When a neutral Ni vacancy in YbNi4P2 (P42/mnm) (28-atom cell, from the pure elements) is calculated with r2SCAN (remark: doubtful), the defect formation energy is 1.32 eV.

When the (001) surface of Mn2Co (I41/amd) (5.2 Å film) is calculated with PBEsol (remark: not the ground state; doubtful), the mean distance to the nearest neighbour is 2.425 Å, the distance between the film's outermost nuclei is 3.458 Å and the shortest distance between two atoms is 2.414 Å.

When Hf substituting for Y in Y4SiSb2 (I-42d) (1 in 16) is calculated with HSE06, the substitution energy is 1.32 eV.

When the RhNbO₄(001) surface (P2/c, No. 13) (12.8 Å thick layer) is calculated with HISS (remark: doubtful: it includes the strain energy of another functional's geometry), the surface energy is 1.68 J/m².

When the Nb₂RhAl₃(101̄0) surface (P6₃/mmc, No. 194) (4.5 Å thick layer) is calculated with HSE12, the work function is 3.76 eV.

When CaMg₃C₆ (Pm, No. 6) is calculated with TASK, the mean electron mass is 0.59 electron masses.

When the Sc₃InGaN₅(010) surface (Imm2, No. 44) (6.8 Å thick layer) is calculated with PBEsol, the ionization potential is 4.11 eV.

When the Ti₂W₂CN(100) surface (I4̄m2, No. 119) (8.4 Å thick layer) is calculated with PBEsol, the density of states within about 0.2 eV of the Fermi level is 0.781 states/eV per atom.

When HfCuAl5 (P4/mmm) is calculated with r2SCAN, the lattice constant a is 4.151 Å and the lattice constant c is 6.670 Å.

When the HfTiNi₂(100) surface (P2₁/m, No. 11) (4.7 Å thick layer) is calculated with HSE06 (remark: doubtful), the density of states within about 0.2 eV of the Fermi level is 0.513 states/eV per atom.

When a neutral v_Ag center (next to 12 Ag) in Ag₇Cu (Cmmm, No. 65) (32-atom supercell) is calculated with MVS (remark: doubtful), the density of states within about 0.4 eV of the Fermi level is 0.248 states/eV per atom.

When Co₂Pd₃Pt₅Cu₆ (P1, No. 1) is calculated with PBEsol, the volume is 13.0 Å³ per atom.